First-principles data

formula  symmetry  system  functional  remark  result
gaseous In(PH3)  -  name: (phosphine)indium  G0W0@ωB97X-D3(BJ)//ωB97X-D3(BJ)  not checked against measurements  BE of occupied level 1 (levels counted from the highest, degeneracies grouped) 5.2 eV; BE of occupied level 2 (levels counted from the highest, degeneracies grouped) 9.0 eV; BE of occupied level 3 (levels counted from the highest, degeneracies grouped) 9.4 eV; BE of occupied level 4 (levels counted from the highest, degeneracies grouped) 12.1 eV; BE of occupied level 5 (levels counted from the highest, degeneracies grouped) 12.4 eV; BE of occupied level 6 (levels counted from the highest, degeneracies grouped) 14.3 eV
Mo3Si  Pm-3n, No. 223  random distribution of C on the Mo sublattice, 6.2 per 100 lattice sites, or 8% of the Mo sites  DFT (PBEsol)  many defects may have changed form on relaxing  typical nearest-neighbour C–C separation 3.35 Å; typical separation of C from its nearest Si neighbour 2.00 Å; typical separation of C from its nearest Mo neighbour 2.16 Å; typical nearest-neighbour Si–Si separation 4.06 Å; typical separation of Si from its nearest Mo neighbour 2.59 Å; typical nearest-neighbour Mo–Mo separation 2.44 Å
beta-Ga2O3  C2/m, No. 12  Be substituting for Ga neighboring Ca substituting for Ga, charge -1, spin 1/2, on the Ga site with 4 O at a mean 1.84 Å and the Ga site with 6 O at a mean 2.00 Å, about C1 symmetry, nucleus: Ga with 6 O at 1.92 to 2.06 Å, 2.06 Å from the atom with the most spin  hybrid DFT (HSE06)  the isotropic part lacks core polarization  smallest-magnitude principal value of the ⁶⁹Ga hyperfine tensor -47.2 MHz; ⁶⁹Ga principal hyperfine coupling constant (second largest in magnitude) -48.0 MHz; ⁶⁹Ga principal hyperfine coupling constant (largest in magnitude) -48.8 MHz
wurtzite AlN  P63mc  B on Al's site next to interstitial N, charge 0, spin 1/2, about Cs symmetry, nucleus: B with 4 N at 1.51 to 1.64 Å, part of the defect, 1.51 Å from the atom with the most spin  DD-PBE0 on HSE06 geometries  -  isotropic ¹¹B hyperfine coupling constant -18.2 MHz; dipolar hyperfine coupling T of ¹¹B (A∥ = a_iso + 2T) 2.51 MHz; nuclear quadrupole coupling constant of ¹¹B -0.47 MHz; integrated spin magnetization in the atom's Voronoi volume -0.002 electrons
α-Al2O3  -  C substituting for Al neighboring Zn substituting for Al, charge +1, spin 1/2, about C1 symmetry, nucleus: C with 3 O at 1.28 to 1.30 Å, part of the defect, 2.83 Å from the atom with the most spin  r²SCAN on HSE06 geometries  in a test radical the isotropic part was over 25% off the all-electron value  isotropic ¹³C hyperfine coupling constant -0.13 MHz; anisotropic ¹³C HFC A_aniso (A∥ = A_iso + 2A_aniso) 0.65 MHz
6-cation-layer rutile (P42/mnm) GeO2(110) slab in vacuum  -  2×1 cell, bare, doped with 1 Si for Ge per 36 Å² cell, dopants in the outermost cation layer  r²SCAN+rVV10  not checked against measurements  mean effective coordination number (ECoN) of Si 4.9; average nearest-neighbor bond length of Si 1.762 Å; average net Bader charge per Si atom 3.21 e; average change in bond vectors far from the dopants 0.00 Å
4H-SiC  -  Re substituting for C, 4H polytype, quasi-cubic (k) C site, charge +3, Re relaxed off the site, no free-carrier scattering, 1e20 defects/cm³, averaged over directions  r²SCAN + T-matrix and Boltzmann transport  this method missed its lab check on dopants that give free carriers; the defect's scattering is probably a little low  lattice thermal conductivity suppression (1 − κ_L/κ_L,0) at 300 K 77 %; added lattice thermal resistivity Δ(1/κ_L) at 300 K 7.9 m K/kW
amorphous In-Ga-Zn-O (In:Ga:Zn = 3:1:1)  -  O atom (bonded to 1 In, 1 Ga and 1 Zn; 3.75 Å from the defect) at an O vacancy (charge +2; the missing O was bonded to 3 In and 1 Zn; nearest metals Zn at 2.1 Å, In at 2.3 Å, In at 2.4 Å, In at 2.6 Å and Ga at 3.8 Å)  LAK on r²SCAN geometries  such values missed their lab check; a learned potential made the glass; the sign means little, as η is near 1  C_Q(¹⁷O) -3.52 MHz
sinoite (Si2N2O)  -  Sc substituting for Si, net spin 2 μB at charge +1 and 1 μB at charge 0  HISS  -  ΔQ (+1/0) 1.29 amu^½ Å; largest single-atom relaxation between charge states +1 and 0 0.13 Å
wurtzite GaN  -  Fe substituting for Ga neighboring the N self-interstitial, charge -1, spin 3/2, about Cs symmetry, nucleus: Ga with 4 N at 1.89 to 1.96 Å, 3.19 Å from the atom with the most spin, mean of 2 alike  hybrid DFT (HSE06)  the isotropic part lacks core polarization  smallest-magnitude principal value of the ⁶⁹Ga hyperfine tensor 7.28 MHz; ⁶⁹Ga principal hyperfine coupling constant (second largest in magnitude) 8.32 MHz; ⁶⁹Ga principal hyperfine coupling constant (largest in magnitude) 9.24 MHz
short-circuited Ti(0001)/ZrO2(001)/Ti(0001) capacitor with a polar Pca2_1 film  -  8 cation planes thick, hcp Ti strained to fit the film, abrupt single-domain model, polarization counted from cubic fluorite  LDA on r²SCAN+rVV10 geometries  the same calculation in HSE06 missed its lab check; the film became distorted at an interface  electron Schottky barrier height with polarization pointing away from the interface 0.64 eV; electron barrier height for polarization directed toward the interface 0.34 eV
Ti on Si's site with added H near the interface of nitrided SiO2 on the polar faces of 4H-SiC  -  3.1 Å into the 4H-SiC from interface 1, the Si face, (0001), of 4H-SiC against nitrided SiO2  HISS  one site in one model; its depth differs with its charge; not checked against measurements  detachment energy of hydrogen as a free atom, with the charge state staying at 0 1.89 eV; detachment energy of hydrogen as a free atom, with the charge state staying at -1 2.85 eV; energy released on capture of an isolated hydrogen atom from vacuum (E_F − E_V = 0 in 4H-SiC) 3.80 eV; H binding energy relative to the gas-phase atom (positive when bound, E_F midway between the VBM and CBM of 4H-SiC) 1.96 eV; binding energy relative to an isolated H atom with the Fermi level at the conduction band minimum of 4H-SiC (positive = bound) 3.39 eV